DFT results

According to r2SCAN meta-GGA, Si substituting for Co at the coincidence interface of Si-terminated CoSi2(111) with Ru(0001) (antisite coverage of one per 0.86 nm², surface unit cells matched 7:13, relative rotation 5.2°, 2% and 2% strain on Ru) (remark: not checked against measurements; an idealized interface, with no sites tried inside the Ru; the conductor would break within itself first) has a free-surface segregation energy from a substitutional site in bulk CoSi2 (negative if bound) (antisite atom on the Ru fracture surface) of -1.46 eV.